Computed values

Compound & Symmetry & System & Method & Enthalpy of formation [eV atom⁻¹] & measured \\
\hline
Al$_2$Co$_2$GeO$_8$ & C2/m & - & r²SCAN+U & -2.16 & - \\
Ca$_3$Mg$_4$Si$_4$Sr & P$\bar{6}$m2 & - & r2SCAN & -0.29 & - \\
GeO$_4$Ra$_2$ & Pnma & - & r2SCAN & -2.62 & - \\
LiO$_6$ScTi$_2$ & R3 & - & r2SCAN & -3.33 & - \\
Br$_5$Na$_2$Sb & C2 & - & r²SCAN+rVV10 & -1.19 & - \\
chalcopyrite As$_2$BeSi & - & - & HSE06 & -0.29 & - \\
TcZr$_8$ & P$\bar{1}$ & nonmagnetic calculation & r2SCAN & -0.10 & - \\
PdAs2Se2 & R-3m & - & r²SCAN+rVV10 & -0.20 & - \\
CaNb$_2$O$_4$ & Pbcm & - & r²SCAN+rVV10 & -2.96 & - \\
BaMnO$_3$ & P6$_3$cm & - & r²SCAN+U & -2.54 & - \\
Al$_4$Be$_2$Co & Cmcm & - & r2SCAN & -0.15 & - \\
ScTe$_2$ & P$\bar{3}$m1 & - & r²SCAN+D4 & -1.04 & - \\
BCa$_2$Cd$_2$NPd$_{12}$ & P$\bar{4}$m2 & - & r2SCAN & -0.43 & - \\
Ir3Sn2Sb & Cmcm & - & r²SCAN+rVV10 & -0.27 & - \\
OSTi & P2$_1$3 & - & r²SCAN+U & -2.22 & - \\
Be$_4$Fe$_3$O$_{24}$Si$_6$Zn$_5$ & P1 & - & r²SCAN+U & -2.54 & - \\
3R graphite (C) & - & - & r²SCAN+rVV10 & 0.00 & C (diamond, Fd-3m): formation enthalpy = 1.9 kJ/mol (298 K, calorimetry) \\
Ba$_3$OSi & P6$_3$/m & - & r2SCAN & -1.36 & - \\
TlBiP2Se6 & P21 & - & r2SCAN & -0.31 & - \\
Ga$_2$O$_7$Pt$_2$ & C2/m & - & r2SCAN & -1.27 & - \\
L12 Fe$_3$Pt & - & - & r2SCAN & -0.15 & - \\
CsKAl2O4 & Pca21 & - & r2SCAN & -2.78 & - \\
V2O(PO4) & I41/amd & - & r²SCAN+U & -2.52 & - \\
HfNb4Cu2 & I4mm & - & r2SCAN & -0.01 & - \\
InMgNbRu & F$\bar{4}$3m & - & r²SCAN+rVV10 & -0.18 & - \\
orthorhombic BiO$_4$Ta & - & - & HSE06 & -2.26 & - \\
C$_6$F$_2$Rb$_3$ & P$\bar{3}$m1 & - & r2SCAN & -1.06 & - \\
N$_8$Sc$_3$Ti$_4$ & R$\bar{3}$m & - & r2SCAN & -1.88 & - \\
Cs2NaP3O9 & P213 & - & r2SCAN & -2.42 & - \\
TiO2 & Pbcn & - & HSE06 & -3.17 & TiO2 (phase not stated): formation enthalpy = -939.7 kJ/mol (298.15 K) \\
As$_4$Sn$_3$ & P$\bar{4}$3m & - & r²SCAN+rVV10 & -0.07 & - \\
O-form O$_5$P$_2$ & - & - & r2SCAN & -2.11 & formation enthalpy = -3096 kJ/mol for P4O10 (orthorhombic, 298 K) \\